* YNiAg (Pmma): GGA-PBEsol formation energy per atom -0.3 eV/atom